{"compound": "rhombohedral AgAl₄", "space_group": "R-3m", "method": "r2SCAN, from the Fermi surface", "average unscreened plasma frequency [eV]": 8.29}